Calculated properties

low-density a-InGaZnO4 model with ρ = 5.24 g·cm⁻³, Ga atom (bonded to 4 O; 3.77 Å from the defect) at an O vacancy holding one H (charge -1; as H on metal; the missing O was bonded to 2 Ga and 2 Zn; nearest metals Ga at 1.8 Å, Zn at 2.5 Å, Ga at 2.9 Å, In at 3.3 Å and Zn at 3.5 Å)
functional: r2SCAN meta-GGA
remark: not checked against measurements; a learned potential made the glass; it may ionize in a larger cell; metals trap two of the electrons, and in HSE06 such forms are almost never as stable as charge +1; includes a lasting rearrangement of the glass; without the cell's charged background, about 0.2 eV higher per unit of positive charge; with the core hole its sign may differ
initial-state Ga 1s core-level shift (CLS) from the mean Ga binding energy in the defect-free film: -0.55 eV
initial-state Ga 1s core-level binding energy shift relative to the same atom in the defect-free structure: -0.22 eV